tungsten silicide (WSi2) (Immm), neutral carbon interstitial defect (C_i), under -0.5% of biaxial strain in the (100) plane, 27-atom cell
functional: PBEsol
DOS near E_F (about ±0.4 eV): 0.160 states/eV per atom

Zr2NiZnGe2 (Immm), (010) surface, 7.7 Å film
functional: PBEsol
electron work function: 4.24 eV

ordered Mg0.75Zn0.25O (C2/m), (010) slab, 7.5 Å film
functional: PBEsol
surface energy: 2.13 J/m2

Cr2ICl5, sheet
functional: r2SCAN
net magnetization: 0.75 Bohr magnetons per atom

ordered AlP0.5As0.5 (P3m1)
functional: HSEsol
calculated largest spacing between adjacent energy levels near the Fermi level: 1.878 eV
calculated E_gap (HOMO-LUMO): 1.878 eV

ordered Ga0.4Al0.6Sb (Cm), neutral aluminum monovacancy (V_Al) (site 1 of 3), 30-atom cell, from the pure elements
functional: r2SCAN
ΔE_f: 2.76 eV

lead manganese iodide (PbMnI4) (R-3m), chlorine atom occupying an iodine lattice site (Cl_I) (next to 3 Mn), 1 in 16
functional: HSEsol
calculated largest spacing between adjacent energy levels near the Fermi level: 2.826 eV
calculated E_gap (HOMO-LUMO): 2.826 eV
net μ_spin per cell: 20 Bohr magnetons
largest on-site spin moment: 4.626 Bohr magnetons

cubic GeTe (Fm-3m), (100) surface, 6.0 Å film
functional: PBEsol
remark: doubtful: the cells may differ in a second way, such as a distortion that only some of them made, so their differences needn't come from the stated change
electron affinity χ: 3.49 eV
experimental value: GeTe (R3m): electron affinity = 4.2 eV (2e+20 carriers per cm³, from Al-Al2O3-GeTe junction, tunnelling)